BaMg2Si2O7 (space group C2/c, monoclinic) (uniaxial strain ∥ [100]: +1%) was studied in r2SCAN, where its direction-averaged hole mass mh (harmonic mean) equals 5.536 mₑ, its strain energy equals 0.288 meV/atom and its uniaxial stress (+ tensile, − compressive) equals 0.704 GPa.
Li2CaGeSe4 (space group I-42m) was studied in r2SCAN, where its formation energy from the elements equals -1.24 eV atom⁻¹.
BaGeBr6 (space group Fm-3m) was studied in MS2, where its conduction-band effective mass equals 0.48 mₑ.
WPt3 (space group P4/mmm) was studied in PBEsol, where its mean atomic volume equals 15.1 Å³ per atom.
Mg3Zn2Se2Te3 (space group Imm2, orthorhombic) was studied in MACE-MPA-0 (machine-learned potential), where its B0 equals 43 GPa.
ScCu2Zn (space group Pm-3m, cubic) was studied in AM05, where its average DOS within approximately ±0.4 eV of the Fermi level equals 0.560 states/eV per atom.
CuHg2GaSe4 (space group Aem2, orthorhombic) was studied in r2SCAN, where its mean atomic volume equals 25.4 Å³ per atom.
Within r2SCAN, RbLiTiF6 (space group P312, trigonal) is found to have a computed electronic band gap of 5.57 eV.
Within r2SCAN, CdZn3O4 (space group P-4m2, tetragonal) is found to have a reflectance (589 nm) of 13.35 %, a refractive index at 589 nm of 2.005, an imaginary refractive index (589 nm) of 0.476, a refractive index at 193 nm of 1.907 and an imaginary refractive index (193 nm) of 0.491.
Within PBEsol, CaMn2Sb2 (space group P-3m1, trigonal) (biaxial ε∥ = +3%, (0001) plane) (remark: not the ground state) is found to have a magnetization M of 1.26 Bohr magnetons per atom.
Within evGW0@PBEsol, K3Ag3SbAs (space group R3m, rhombohedral) (under 1.5 GPa pressure) is found to have a computed electronic band gap of 1.68 eV.
Within mBEEF, Ni2GaSnAl (space group P21/m) is found to have an average DOS within approximately ±0.4 eV of the Fermi level of 0.241 states/eV per atom.
Ba3Au2Zn2P4 (space group P-3m1, trigonal) was studied in PBEsol, where its formation energy from the elements equals -0.78 eV atom⁻¹.
Within r2SCAN+rVV10, Pt3SSe2Te3 (space group P3m1) is found to have a mean atomic volume of 22.7 Å³ per atom.
CdAsI (space group P21/m, monoclinic) (+3% biaxial (001) strain at constant perpendicular cell length) was studied in HSE06+D3(BJ), where its average DOS within approximately ±0.2 eV of the Fermi level equals 0.137 states/eV per atom.
Mn2GeSn (space group P4/mmm, tetragonal) (at the lattice parameters of Mn2GeAl) was studied in HSE06, where its magnetization M equals 1.32 Bohr magnetons per atom.
Within r2SCAN+SOC, Cd2LaPt (space group Cmcm, orthorhombic) (remark: doubtful: it includes the strain energy of another functional's geometry) is found to have a formation energy from the elements of -0.74 eV atom⁻¹.
Within LDA, LiVIrAl (space group F-43m, cubic) (at the lattice parameters of LiTaIrAl) is found to have a computed electronic band gap of 0.00 eV.
Within PET-MAD-S 1.6 (machine-learned potential), Rh4CuZnGa2 (space group P4/mmm, tetragonal) is found to have an elastic stiffness coefficient c44 of 101.7 GPa, a Poisson's ratio (Voigt–Reuss–Hill average) of 0.301, a longitudinal sound velocity vl (polycrystalline) of 5.340 km s⁻¹, an aggregate shear-wave velocity VS of 2.851 km s⁻¹ and a Debye temperature (elastic) of 400.7 K.
Ti3VN4 (space group Cmmm, orthorhombic) was studied in PET-OMAD-S (machine-learned potential), where its B0 equals 275 GPa.
SrV2MoO8 (space group C2/m, monoclinic) was studied in PBEsol+U, where its maximum spin magnetic moment on a single atom equals 1.199 μB.
delafossite LuAgO2 was studied in HSE06, where its computed min. direct gap equals 4.417 eV.
Within LDA, K2ScTlCl6 (space group R3, rhombohedral) (R3 chemical order, 80% hetero-pairs) (remark: doubtful: it includes the strain energy of another functional's geometry) is found to have a configurational energy relative to the ordered R3 structure containing 100% unlike pairs of -3.348 meV/atom.
ZrFe2Pd9 (space group P4/mmm, tetragonal) was studied in PBEsol, where its magnetization M equals 0.71 Bohr magnetons per atom.